PET-OMat-S (machine-learned potential) gives ordered ZnS0.375Se0.125Te0.5 in P3m1 (remark: without LO-TO splitting) a highest zone-center phonon of 302 cm⁻¹.
PBEsol predicts that the vanadium nitride V6N in P-31m (remark: without LO-TO splitting) has a highest zone-center phonon of 696 cm⁻¹.
LDA predicts that ordered In0.5Ga0.5S in R3m (remark: without LO-TO splitting) has a highest zone-center phonon of 334 cm⁻¹.
r2SCAN predicts that LaMgNi2Ga2 intermetallic in P-3m1 (at a pressure of 3 GPa) (remark: without LO-TO splitting) has a highest zone-center phonon of 321 cm⁻¹.
In the lab, SnO2 (rutile, P42/mnm) at ambient pressure shows a highest zone-centre phonon of 777 cm⁻¹ (single crystal, B2g mode). MACE-MPA-0 (machine-learned potential) gives rutile SnO2 in P42/mnm (at 4.5 GPa) (remark: without LO-TO splitting) a highest zone-center phonon of 737 cm⁻¹.
PBEsol predicts that La2Ag2O5 in C2/m (-4.5% biaxial strain in the (100) plane, other dimensions held) (remark: without LO-TO splitting) has a highest zone-center phonon of 664 cm⁻¹.
PBEsol predicts that Ag2B2SeTe3 in C2 (+3% biaxial strain in the (001) plane) (remark: without LO-TO splitting) has a highest zone-center phonon of 530 cm⁻¹.
PBEsol predicts that TaIrCuAl intermetallic in F-43m (remark: without LO-TO splitting) has a highest zone-center phonon of 283 cm⁻¹.
r2SCAN gives Gd2MnCo2 intermetallic in Immm (remark: not the ground state; without LO-TO splitting) a highest zone-center phonon of 200 cm⁻¹.
HSE06 gives CaIn2S3O in Cm (remark: without LO-TO splitting) a highest zone-center phonon of 470 cm⁻¹.
PBEsol gives the calcium cadmium copper oxide CaCdCu4O6 in Pmm2 (-1.5% biaxial strain parallel to (100)) (remark: without LO-TO splitting) a highest zone-center phonon of 617 cm⁻¹.
PET-OMat-S+D3(BJ) (machine-learned potential) predicts that Ba2MgS2Br2 in I4/mmm (remark: without LO-TO splitting) has a highest zone-center phonon of 378 cm⁻¹.
HISS predicts that SnGe2O6 in Ima2 (remark: without LO-TO splitting) has a highest zone-center phonon of 1022 cm⁻¹.
r2SCAN predicts that LaGaOSe2 in Aem2 (remark: without LO-TO splitting) has a highest zone-center phonon of 460 cm⁻¹.
PET-OMAD-S (machine-learned potential) predicts that the palladium silicide Pd3Si2 in P-3m1 (remark: without LO-TO splitting) has a highest zone-center phonon of 292 cm⁻¹.
r2SCAN gives cubic MgO2 (-1.5% biaxial strain parallel to (001)) (remark: without LO-TO splitting) a highest zone-center phonon of 921 cm⁻¹.
PBEsol predicts that MoNi3 intermetallic in P6_3/mmc (remark: without LO-TO splitting) has a highest zone-center phonon of 275 cm⁻¹.
PET-OMat-S (machine-learned potential) gives AuCuZn4 intermetallic in C2/m (remark: without LO-TO splitting) a highest zone-center phonon of 196 cm⁻¹.
r2SCAN predicts that ScInAl2N4 in P-4m2 (remark: without LO-TO splitting) has a highest zone-center phonon of 758 cm⁻¹.
MACE-MPA-0 (machine-learned potential) predicts that the barium scandium oxide Ba2ScO3 in Immm (+1.5% strain along the [001] axis, no transverse cell relaxation) (remark: without LO-TO splitting) has a highest zone-center phonon of 369 cm⁻¹.
HSE06 predicts that the lead tin sulfide PbSnS2 in P4/mmm (remark: without LO-TO splitting) has a highest zone-center phonon of 117 cm⁻¹.
PBEsol gives RbCdPO4 in I-4 (remark: without LO-TO splitting) a highest zone-center phonon of 1000 cm⁻¹.
r2SCAN predicts that Mn3Ni2 in P4/mmm (remark: doubtful; without LO-TO splitting) has a highest zone-center phonon of 271 cm⁻¹.
MACE-MPA-0 (machine-learned potential) gives the yttrium niobium boride YNb2B6 in P6/mmm (remark: without LO-TO splitting) a highest zone-center phonon of 820 cm⁻¹.